Computed values

crystal; symmetry; system; method; average volume per atom [Å³ per atom]
chalcopyrite ZnSiN2; -; -; DFT (PBEsol); 10.2
CuNb2Sb3; P-4m2; uniaxially strained by +1.5% along [001]; DFT (r2SCAN); 20.0
SrGe2Te3; P-3m1; -; rev-vdW-DF2; 31.0
Cd3Hg2Zn3S8; P3m1; P = 1.5 GPa; DFT-LDA; 22.0